Calculated properties

Compound  Symmetry  Case  Theory  Remark  Result  experiment
W2PtAl5  No. 123  -  r2SCAN+rVV10  doubtful: the average over energy may be far from the value at the Fermi level itself, and can even change the other way  DOS near E_F (about ±0.4 eV) 0.419 states/eV per atom  -
α-stannous oxide  No. 129  sheet, layer count 5  r2SCAN+rVV10  -  cleavage energy E_cl 0.5 J m-2  -
4H-SiC  P63mc  neutral Si-on-C antisite (site 1 of 2), 32-atom cell  HSE06@PBE  -  theoretical width of the largest electronic gap close to E_F 1.321 eV; theoretical gap between the highest occupied and lowest unoccupied levels 1.321 eV  undoped SiC (4H, P63mc): band gap = 3.23 eV (indirect)
HfSSe  P3m1  sheet, 2 layers  r2SCAN meta-GGA  doubtful  ionization potential 6.0 eV  -
CrOBr  -  sheet  DFT (PBEsol)  -  EA 4.6 eV  -
B2 HfRu(110)  -  d_slab = 9.1 Å  r2SCAN meta-GGA  doubtful: it includes the strain energy of another functional's geometry  surface energy γ 2.5 J m-2  -
ScIn2N3  No. 36  -  PET-OMat-S+D3(BJ) (machine-learned potential)  without LO-TO splitting  highest Γ-point phonon frequency 592 cm-1  -
LiCoF4(010)  No. 14  d_slab = 4.8 Å  r2SCAN meta-GGA  not the ground state  ionization potential 8.3 eV  -